Task: estimate the transition-state theory on ωB97M-V//r2SCAN+rVV10 result for the reaction Ru(tmm)(CO)3 → Ru(tmm)(CO)2* + CO (Ru(tmm)(CO)3 = tricarbonyl(trimethylenemethane)ruthenium) at a full inhibitor layer of HCOOH (bound by HCOOH + OH* → CHO2* + H2O; 4.1 per nm²) on amorphous SiO2 with 4.1×10¹⁴ OH/cm² (1.45 nm² supercell, gas pressure 10 Pa) (remark: not checked against measurements; one patch of a glass that a learned potential made; the separated products may be too high; the slab has a lower form; with estimated vibrations).
Answer: Arrhenius activation energy of the gaseous product's desorption step, 250 °C 0.23 eV and log10(k_des/s⁻¹) of the gaseous product at 250 °C 12.9